Calculated properties

Calculations on Y₆BiAs₃Se₂ (No. 12) with r2SCAN+rVV10 yield a C11 of 178 GPa, a C12 of 26.1 GPa, a C13 of 31.9 GPa, a C22 of 146 GPa, a C23 of 66.8 GPa and a C33 of 138 GPa.
With r2SCAN, we obtain for BaZrO₃ (No. 74) a C11 of 288 GPa, a C12 of 78.0 GPa, a C13 of 105 GPa, a C22 of 294 GPa, a C23 of 86.6 GPa and a C33 of 280 GPa.
With r2SCAN+rVV10, we obtain for PdSnS₃ (No. 12) a C44 of 17.6 GPa, a C55 of 6.2 GPa, a C66 of 6.2 GPa, a C15 of -0.7 GPa, a C25 of -0.2 GPa and a C35 of 2.4 GPa.
With r2SCAN+U, we obtain for Gd₂Mo₂O₇ (No. 88) a C16 of -0.2 GPa.
Calculations on Y4PtAsSe2 (P2/m) with r2SCAN yield a C46 of 17.4 GPa.
Calculations on RhTe₆Cl₃ (No. 167) with r2SCAN+rVV10 yield a C11 of 41.6 GPa, a C12 of 12.9 GPa, a C13 of 14.0 GPa, a C33 of 60.8 GPa, a C44 of 4.8 GPa and a C14 of 5.9 GPa.
Calculations on Ba₆Ga₃O (No. 4) with r2SCAN yield a C11 of 29.5 GPa, a C12 of 10.8 GPa, a C13 of 17.6 GPa, a C22 of 29.8 GPa, a C23 of 4.3 GPa and a C33 of 26.9 GPa.
Calculations on Nb₄VNi₄P₄ (No. 87) with r2SCAN yield a C11 of 362 GPa, a C12 of 152 GPa, a C13 of 163 GPa, a C33 of 388 GPa, a C44 of 137 GPa and a C66 of 117 GPa.
With r2SCAN, we obtain for Na₃TlO₂ (No. 62) a C44 of 28.5 GPa, a C55 of 30.3 GPa and a C66 of 29.8 GPa.
With r2SCAN, we obtain for BiCu(PO₄)₂ (No. 11) a C46 of 6.0 GPa.
With r2SCAN, we obtain for ZrPt₇Si₂ (No. 139) a C11 of 336 GPa, a C12 of 214 GPa, a C13 of 160 GPa, a C33 of 371 GPa, a C44 of 76.9 GPa and a C66 of 140 GPa.
With r2SCAN, we obtain for Ba₂YbCu₄O₈ (No. 65) a C11 of 291 GPa, a C12 of 78.0 GPa, a C13 of 112 GPa, a C22 of 146 GPa, a C23 of 55.5 GPa and a C33 of 198 GPa.